Simulation summary

crystal; space group; method; result
tetragonal BeSiSb2; I-42d, no. 122; PET-OMAD-S (machine-learned potential); "shear modulus (Hill average) 36.52 GPa; Young's modulus (Hill average) 90.78 GPa; elastic constant C11 92.67 GPa; elastic constant C12 41.70 GPa; elastic constant C13 41.95 GPa; elastic constant C33 92.60 GPa"
tetragonal Zr4CuGa; I422, no. 97; r²SCAN; density of states within about 0.4 eV of the Fermi level 0.989 states/eV per atom